| formula | case | method | remark | formation energy at charge +1 [eV] | formation energy at charge -1 [eV] |
|---|---|---|---|---|---|
| chlorine incorporated in place of oxygen in an amorphous In-Zn-O network (In-to-Zn ratio of 1 to 3) | oxygen position formerly bound to zinc at 1.97, 1.99 and 2.06 Å and indium at 2.22 Å, Fermi level at the bottom of the conduction band, relative to half a molecule each of Cl2 and O2 | HSE06 (relaxed in HSE06) | a learned potential made the glass; not checked against measurements; one site in one model | 1.16 | 4.08 |